{"formula": "La2AlN3", "sg": "C2/c", "xc": "DFT-r2SCAN", "⟨V_Bader⟩(La) [Å^3]": 19.2, "⟨V_Bader⟩(Al) [Å^3]": 3.8, "⟨V_Bader⟩(N) [Å^3]": 16.6}
{"formula": "Rh6NiCr3", "sg": "P2_1/m", "xc": "DFT-r2SCAN", "enthalpy of formation [eV per atom]": -0.10}
{"formula": "Pd2ScLi", "sg": "P4/mmm", "xc": "DFT-r2SCAN", "Fermi-level density of states [per eV per atom]": 0.33}
{"formula": "Li4FeNbO6", "sg": "C2", "xc": "DFT-HSE06", "largest unsigned sphere-projected magnetic moment among iron sites [μB]": 4.02, "largest unsigned sphere-projected magnetic moment among oxygen sites [μB]": 0.12}
{"formula": "TbFe4Al9Si6", "sg": "P42/nmc", "xc": "DFT-r2SCAN", "Tb 5d projected DOS at the Fermi level (states/eV per Tb atom)": 0.069, "Fe 3d projected DOS at the Fermi level (states/eV per Fe atom)": 0.097, "Al 3p projected DOS at the Fermi level (states/eV per Al atom)": 0.016, "Si 3p projected DOS at the Fermi level (states/eV per Si atom)": 0.034}
{"formula": "SnVSb", "sg": "Fddd", "xc": "DFT-r2SCAN", "D(E_F) with spin-orbit interaction [per eV per atom]": 0.55}
{"formula": "MnBr2·4H2O", "sg": "P2_1/c", "xc": "r²SCAN+U+rVV10", "Mn 3d electron count per atom (filled states)": 5.2, "band center ε_3d − E_VBM of occupied Mn states [eV]": -2.20, "O 2p electron count per atom (filled states)": 5.0, "band center ε_2p − E_VBM of occupied O states [eV]": -5.29, "H 1s electron count per atom (filled states)": 0.4, "band center ε_1s − E_VBM of occupied H states [eV]": -7.95}
{"formula": "Mn2Tl3Br3Cl4", "sg": "Immm", "xc": "DFT-HSE06", "computed VBM–CBM gap [eV]": 4.22}